{"formula": "diamond cubic Si", "sg": "Fd-3m", "case": "(111) surface, 12.6 Å film, hydrogen-capped", "lab value": "bulk Si (diamond structure, Fd-3m): band gap 1.1 eV (0 K)", "xc": "hybrid DFT (HSE06)", "computed band gap [eV]": 1.66}
{"formula": "Se", "sg": "P3121", "case": "neutral Se vacancy, 27-atom cell, from the pure elements", "xc": "DFT (PBEsol)", "formation energy [eV]": 1.34}
{"formula": "rutile VO2", "sg": "P42/mnm", "case": "(100) surface, 11.3 Å film", "xc": "DFT (LDA)", "density of states within about 0.2 eV of the Fermi level [states/eV per atom]": 0.649}
{"formula": "TaNbGa6", "sg": "C2/m", "xc": "DFT (PBE)", "density of states within about 0.4 eV of the Fermi level [states/eV per atom]": 0.224}
{"formula": "Al2In2GaP3As2", "sg": "Pm", "xc": "DFT (PBEsol)", "density [g/cm³]": 4.260, "mean distance to the nearest neighbour [Å]": 2.433, "lattice constant a [Å]": 6.974, "lattice constant b [Å]": 4.043, "lattice constant c [Å]": 16.64, "β of the conventional cell [°]": 97.90}
{"formula": "monoclinic MoIrCuAl6 intermetallic", "sg": "Cm", "xc": "DFT (LDA)", "density of states within about 0.4 eV of the Fermi level [states/eV per atom]": 0.444}
{"formula": "tetragonal ordered CsIn0.5Al0.5Br0.5Cl2.5", "sg": "I4mm", "xc": "DFT (PBE)", "energy of mixing from Cs2InAlBr6 and Cs2InAlCl6 in the Fm-3m structure [meV/atom]": 0.374, "highest zone-centre vibration of the computed cell [cm⁻¹]": 319.5}
{"formula": "hexagonal RbSn2AsBr2", "sg": "P-6m2", "case": "S incorporated on the Br sublattice (S_Br), 1/8 substitution", "xc": "SCAN", "remark": "doubtful: the moment doesn't fit the electron count, so bands are partly filled on this k-mesh", "net spin moment of the cell [μB]": 0.556, "largest spin moment on one atom [μB]": 0.056}
{"formula": "monoclinic Sc2YAlSi4O14", "sg": "C2", "xc": "MS2", "computed band gap [eV]": 4.70}
{"formula": "4H(b)-TaSe2", "xc": "DFT (LDA)", "remark": "doubtful: it includes the strain energy of another functional's geometry", "formation energy [eV/atom]": -0.83}
{"formula": "trigonal Al6PAs2Sb3", "sg": "P3m1", "case": "neutral Sb vacancy defect (v_Sb) (site 2 of 3), 48-atom simulation cell", "xc": "DFT (r2SCAN)", "remark": "doubtful", "net spin moment of the cell [μB]": 1.028}
{"formula": "tetragonal In2AsBi", "sg": "P4mm", "xc": "r2SCAN+D3(BJ)", "lattice constant a [Å]": 4.669, "lattice constant c [Å]": 5.064, "density [g/cm³]": 7.726, "mean distance to the nearest neighbour [Å]": 2.870, "mean spacing of the layers [Å]": 5.064}